Calculations on Fe3Cr2Si3O12 [Ia-3d, no. 230] with r2SCAN+U (remark: the magnetic order is undecided) yield a maximum local moment m_max of 3.58 μ_B and a μ_0M of 1.05 T.
Calculations on KFe3O6 [Cmcm, no. 63] with r2SCAN+U yield a maximum local moment m_max of 3.95 μ_B, a μ_0M of 0.00 T and an energy of the lowest non-ferromagnetic order relative to the ferromagnetic state of -29 meV per magnetic atom.
With r2SCAN+rVV10, we obtain for MoBr3 [P-62m] a maximum local moment m_max of 1.44 μ_B and a μ_0M of 0.21 T.
Calculations on FrFeSn2O6 [P2/m, no. 10] with r2SCAN+U yield a maximum local moment m_max of 4.00 μ_B, a μ_0M of 0.00 T and an energy of the lowest non-ferromagnetic order relative to the ferromagnetic state of -6 meV per magnetic atom.